DFT results

| crystal | theory | density of states at the Fermi level [per eV per atom] |
|---|---|---|
| cubic antiperovskite AlLa3N | r2SCAN+rVV10 | 0.46 |